{"formula": "single Ca atom adsorbed on a suspended 2H-WSe2 monolayer", "xc": "DFT-HSE06", "remark": "lacks dispersion, which matters here; not checked against measurements", "binding energy of the free neutral atom to the sheet (positive if bound) [eV]": 0.41}
{"formula": "single Sc atom adsorbed on a suspended 2H-MoTe2 monolayer", "xc": "rev-vdW-DF2", "remark": "the same atoms are lower as another defect; not checked against measurements", "binding energy of the free neutral atom to the sheet (positive if bound) [eV]": 1.74}